DFT results

crystal & functional & spacing [Å] \\
\hline
Re (0001) in contact with Hf-terminated orthorhombic perovskite-structured SrHfO$_3$ (010) & r²SCAN+rVV10 & 1.89 \\